First-principles data

Within RPBE, interstitial Cu at the Σ3 (112)[1-10] symmetric tilt grain boundary in rock-salt TiN (one solute atom per 0.88 nm²) (remark: not checked against measurements) is found to have a segregation energy from an interstitial site in bulk TiN (negative if bound) (most stable site) of -5.64 eV.